tetragonal Y6In3O2 in I4/mmm, No. 139 / PBEsol / bulk modulus: 72 GPa